[HSE06 on r2SCAN+rVV10 geometries] a free-standing (100) film of 6 cation layers cut from antipolar orthorhombic (Pbca) Hf0.5Zr0.5O2, indexed on a 10.0 × 5.2 × 5.1 Å cell, Hf and Zr in alternate planes, with 1 × (O replaced by NH) on each face per 27 Å² cell (remark: not checked against measurements; the bare film is only metastable): reaction energy relative to the bare film per O replaced by NH, with NH₃ consumed and H₂O released (negative if favorable) = 1.113 eV
[r2SCAN+rVV10] a free-standing (101) film of 6 cation layers cut from polar orthorhombic (Pca21) ZrO2, polar axis c, with 1 × (F⁻ added on the positive face and O replaced by F on the negative face) per 37 Å² cell (remark: not checked against measurements; the bare film is only metastable): reaction energy per pair of surface charges added to the bare film, consuming HF and releasing H₂O (negative = favorable) = -3.872 eV, ΔIP vs. bare film (bulk VBM reference, mean of both surfaces) = 0.76 eV